Calculated properties

Within hybrid DFT (HSE06), Cs2ScInF6 in Fm-3m is found to have a calculated band gap of 4.94 eV.
Ca3CrN4 in P-42_1c was studied in GW (G0W0@r²SCAN), where its calculated band gap equals 2.35 eV.
Ho2Ge2O7 in Fd-3m was studied in DFT (r2SCAN) (remark: 4f levels left out), where its calculated band gap equals 4.17 eV.
LiAlSnTe4 in I-4 was studied in hybrid DFT (HSE06), where its calculated band gap equals 1.32 eV.
HgHfCl4 in C2/c was studied in hybrid DFT (HSE06), where its calculated band gap equals 2.03 eV.
Within DFT (r2SCAN), NaTe in P6_3/mmc is found to have a calculated band gap of 0.00 eV.
Mg3ZnO4 in Pm-3m was studied in DFT (r2SCAN), where its calculated band gap equals 3.05 eV.
In the lab, BiTeBr (P3m1) shows an optical gap of 0.55 eV (E parallel to c). Within hybrid DFT (HSE06), BiTeBr in Pnma is found to have a calculated band gap of 1.53 eV.
ScNb3Ru4 in R-3m was studied in DFT (r2SCAN), where its calculated band gap equals 0.00 eV.
Cs2InBiH2 in Imm2 was studied in G0W0 with spin-orbit coupling, where its calculated band gap equals 1.82 eV.
zircon-type CaCrO4 was studied in G0W0 with spin-orbit coupling, where its calculated band gap equals 4.67 eV.
Within r²SCAN+rVV10, Rb5Ag3Cr4O16 in P-3m1 is found to have a calculated band gap of 2.41 eV.